Computed values

ditantalum carbide (Ta<sub>2</sub>C) (P-3m1), point defect Pd<sub>C</sub>, Δμ<sub>i</sub> ≤ 0 and vacancy E<sub>f</sub> ≥ 0 as the only bounds on the rich limits, no limits from other compounds by r2SCAN meta-GGA (remark: not checked against measurements) → Pd impurity formation energy in the Ta-rich limit, referenced to bulk Pd 4.94 eV, Pd impurity formation energy in the C-rich limit, referenced to bulk Pd 7.13 eV